DFT results

Compound; Case; Method; Remark; Quadrupole coupling constant C_Q of ¹¹⁵In [MHz]; Quadrupolar asymmetry parameter ηQ
amorphous InGaZnO4 cooled from the melt at 3 K/ps; "In atom (bonded to 6 O; 3.39 Å from the defect) at an O vacancy holding two H (charge +2; as one H on metal and a hydroxyl; the missing O was bonded to 1 In, 1 Ga and 2 Zn; nearest metals Ga at 1.9 Å, Zn at 2.1 Å, Zn at 2.5 Å, In at 2.6 Å and Ga at 3.5 Å)"; DFT-r2SCAN; "such values missed their lab check, which had only other elements; a learned potential made the glass; includes a lasting rearrangement of the glass"; 244; 0.40